Simulation summary

* NbMo5PtAg (Pmm2): DFT-HSE06 DOS within ~0.4 eV of E_F 0.762 states/eV per atom
* Ga4TeSeS2, neutral S-on-Se antisite defect (S_Se) in a sheet, 32 atoms per supercell: DFT-r2SCAN (remark: doubtful) conduction band minimum below the vacuum level 3.9 eV